formula  symmetry  system  theory  remark  result
monoclinic Ba3In2N4  C2/c  -  r²SCAN  -  average volume per atom 20 Å³ per atom
Sr7Ta2O12  R32  -  r²SCAN  -  shear modulus 49 GPa; elastic modulus (E) 126 GPa
hexagonal Mg3Cd4S7  P63  -  r²SCAN  -  total magnetic moment per atom 0.0 μB/atom
Co2BeSi  Fm-3m  interstitial H  r²SCAN  -  change in total magnetization of the cell upon insertion of one H atom 0.10 Bohr magnetons
tetragonal Ba2Sc8Ni7Sb8S2  P-4m2  -  r²SCAN  -  ρ 6.05 g/cm^3; energy above the convex hull of competing phases 34 meV atom⁻¹; cohesive energy 4.70 eV/atom; DOS(EF) 0.07 per eV per atom
monoclinic Ba8Fe3GaS16  Pm  -  r2SCAN+rVV10  the magnetic order is undecided  total magnetic moment per atom 0.2 μB/atom
tetragonal Cs6Ta3Ni3Cu2Zn2As10  P-4m2  -  r²SCAN  -  formation energy -0.5 eV/atom
monoclinic LiMg2Al2PTe4  P21  -  HSEsol  -  total magnetic moment per atom 0.0 μB/atom
tetragonal CrTiN2  I41/amd  -  revTPSS  -  ρ 5.83 g/cm^3; DOS(EF) 0.27 per eV per atom
tetragonal Zn3CoSe4 (113)  P-4m2  -  r²SCAN  -  surface energy per unit area 0.6 J/m2
rhombohedral Li4TaNb3O12  R3  -  r²SCAN  -  formation energy -2.8 eV/atom
orthorhombic Ca2MgPd2  Immm  -  r²SCAN  -  bulk elastic modulus 59 GPa
trigonal Sc7PbB12Bi  P3m1  -  r2SCAN+rVV10  -  elongation of the Wulff shape 1; ECS flatness 9.86; relative area of the most exposed facet family in the Wulff construction 84 %; ⟨γ⟩_Wulff 0.60 J/m2
monoclinic Ba2Pd3PtTl2In2 (11-2)  Pm  -  r²SCAN  -  surface energy per unit area 0.7 J/m2
Fe2Al2Ge  C2/m  (111) surface  r²SCAN  -  work function 4.5 eV
AlRhBr2Cl4  C2/c  -  r2SCAN+rVV10  -  calculated band gap 2.0 eV